With B3LYP-D4/C-PCM, we obtain for the fourth transition state in the aqueous cleavage of the Si-N bond of Si(NH2)2-NH in the ring Si(NH2)2NH(SiH2NH) (a cluster model of silicon nitride) by water (helped by H3PO4) (3 further explicit waters, etchant at 1 mol/L, associative path; at this point: Si-O forms and H transfer) a Si-N bond distance (bond to the leaving group) of 1.984 Å, an imaginary frequency magnitude of 123 1/cm, a Si···O distance for the bond being formed of 2.453 Å and an angle θ between the incipient bond and the bond to the leaving group (LG) of 84 deg.